Calculated properties

At the LAK on r2SCAN geometries level, an In atom (bonded to 6 O; 3.92 Å from the defect) at an O vacancy holding two H (charge +2; as one H on metal and a hydroxyl; the missing O was bonded to 2 Ga and 1 Zn; nearest metals Ga at 1.8 Å, Ga at 1.9 Å, Zn at 2.5 Å, Zn at 3.9 Å and Ga at 3.9 Å) in amorphous InGaZnO4 (remark: such values missed their lab check, which had only other elements; a learned potential made the glass) shows a C_Q(¹¹⁵In) of -261 MHz.